DFT results

BFeY (P4/nmm) / vdW-DF-cx / magnetic moment per atom 0.24 Bohr magnetons per atom
AlCuSe$_2$ (Pmn2$_1$) / DFT-LDA (remark: doubtful: it includes the strain energy of another functional's geometry) / relative energy E$_{rel}$ (reference: I$\bar{4}$2d ordering) 78.26 meV atom⁻¹